1. hcp lanthanum, +1.2% axial strain in the [11-20] direction: PET-MAD-S 1.6 (machine-learned potential) (remark: doubtful: it relaxed to a cell whose proportions differ from the given one's by over 8%) energy relative to the unstrained cell 0.688 meV/atom, uniaxial stress, positive in tension 0.475 GPa
2. Zn2SSe (No. 156), biaxially strained by +1.5% in the (0001) plane: GGA-PBE energy relative to the unstrained cell 3.691 meV/atom, mean in-plane stress, positive in tension 1.856 GPa
3. Mg2Cd3Zn3O8 (No. 156), -1.2% axial strain in the [0001] direction: GGA-PBEsol energy relative to the unstrained cell 0.692 meV/atom, uniaxial stress, positive in tension -1.283 GPa
4. α-CsSnI3 (Pm-3m), +1.2% uniaxial strain along [111]: r²SCAN energy relative to the unstrained cell 0.303 meV/atom, uniaxial stress, positive in tension 0.167 GPa
5. ZrPtSi2 (No. 31), biaxially strained by -2.4% in the (010) plane: PET-OMat-S (machine-learned potential) energy relative to the unstrained cell 14.20 meV/atom, mean in-plane stress, positive in tension -5.956 GPa
6. TlInN2 (No. 156), biaxially strained by +1% in the (10-10) plane: GGA-PBEsol energy relative to the unstrained cell 1.648 meV/atom, mean in-plane stress, positive in tension 1.864 GPa
7. Ti2TaNbN4 (No. 10), shear strain of +1.2% between the [001] and [010] directions: PET-MAD-S 1.6 (machine-learned potential) energy relative to the unstrained cell 0.611 meV/atom, shear stress 1.618 GPa
8. SrPbTi2O6 (No. 123), biaxially strained by -1% in the (001) plane: GGA-PBE energy relative to the unstrained cell 2.846 meV/atom, mean in-plane stress, positive in tension -3.463 GPa
9. W2Mo2SeTe7 (P3m1), -1% biaxial strain in the (0001) plane: rev-vdW-DF2 energy relative to the unstrained cell 2.695 meV/atom, mean in-plane stress, positive in tension -1.630 GPa
10. SnGe3Se4 (No. 6), uniaxially strained by +1.5% along [010], zero transverse strain: rev-vdW-DF2 energy relative to the unstrained cell 1.200 meV/atom, uniaxial stress, positive in tension 1.123 GPa
11. BaSrZr2O6 (No. 123), biaxially strained by +1.2% in the (001) plane: rigid-ion Morse (force field) energy relative to the unstrained cell 5.410 meV/atom, mean in-plane stress, positive in tension 4.798 GPa
12. SrH4O3 (No. 26), +1.6% biaxial strain in (100), no Poisson relaxation: PBE+D3(BJ) energy relative to the unstrained cell 0.899 meV/atom, mean in-plane stress, positive in tension 1.504 GPa
13. ScInN2 (No. 166), -4.5% axial strain in the [0001] direction: GGA-PBEsol energy relative to the unstrained cell 23.85 meV/atom, uniaxial stress, positive in tension -14.03 GPa
14. Li2TeO3 (Cc), +1% biaxial strain in the (100) plane, other dimensions held: LDA energy relative to the unstrained cell 0.680 meV/atom, mean in-plane stress, positive in tension 1.369 GPa
15. NbWSe4, ultrathin sheet, ε_biax = +1.5% in plane: MACE-MPA-0 (machine-learned potential) energy relative to the unstrained cell 6.478 meV/atom, mean in-plane stress, positive in tension 2.025 N/m
16. BeZnSTe (No. 8), +1.6% biaxial strain in (001), no Poisson relaxation: MACE-MPA-0 (machine-learned potential) energy relative to the unstrained cell 4.166 meV/atom, mean in-plane stress, positive in tension 1.912 GPa